Calculated properties

Q: What does HSE06+D3 give for TeSO<sub>4</sub> (#15) (pressure: 2 GPa)?
A: The computed smallest direct gap is 4.013 eV and the hole mass (harmonic mean over directions) is 2.231 m_e.